{"compound": "MgSb2Se4", "space_group": "C2/m", "method": "r2SCAN+rVV10", "electron effective mass m* [mₑ]": 0.27}
{"compound": "TlIn(SeO4)2", "space_group": "C2/m", "method": "DFT-r2SCAN", "electron effective mass m* [mₑ]": 0.53}
{"compound": "RaNiOsO6", "space_group": "P312", "method": "r2SCAN+U", "electron effective mass m* [mₑ]": 1.20}
{"compound": "Li4Ho3TmS8", "space_group": "R-3m", "method": "DFT-r2SCAN", "electron effective mass m* [mₑ]": 0.51}
{"compound": "CsPbGaF6", "space_group": "P312", "method": "DFT-r2SCAN", "electron effective mass m* [mₑ]": 1.20}
{"compound": "Cs2Li2PuS4", "space_group": "C2/m", "method": "r2SCAN+rVV10", "electron effective mass m* [mₑ]": 10.00}
{"compound": "CsCO2N6", "space_group": "P21/c", "method": "DFT-r2SCAN", "electron effective mass m* [mₑ]": 34.00}
{"compound": "AtCl3", "space_group": "Cmc21", "method": "r2SCAN+rVV10", "electron effective mass m* [mₑ]": 1.60}
{"compound": "Cu3VSeS3", "space_group": "R3m", "method": "DFT-r2SCAN", "electron effective mass m* [mₑ]": 2.20}
{"compound": "Cs3OsF7", "space_group": "P4/mbm", "method": "DFT-r2SCAN", "electron effective mass m* [mₑ]": 20.00}
{"compound": "Cs2AuHgCl", "space_group": "P4/nmm", "method": "r2SCAN+rVV10", "electron effective mass m* [mₑ]": 0.33}
{"compound": "RbLi2Br2Cl", "space_group": "Cmcm", "method": "r2SCAN+rVV10", "electron effective mass m* [mₑ]": 0.41}
{"compound": "La5O2NS4", "space_group": "C2/m", "method": "DFT-r2SCAN", "electron effective mass m* [mₑ]": 1.90}
{"compound": "Ba2Sr2Sb3", "space_group": "C2/m", "method": "r2SCAN+rVV10", "electron effective mass m* [mₑ]": 0.76}
{"compound": "ordered K0.25Na0.75F", "space_group": "Cmmm", "method": "DFT-r2SCAN", "electron effective mass m* [mₑ]": 0.57}
{"compound": "C8H13BaCoNO10", "space_group": "P-1", "method": "r2SCAN+U+rVV10", "electron effective mass m* [mₑ]": 15.00}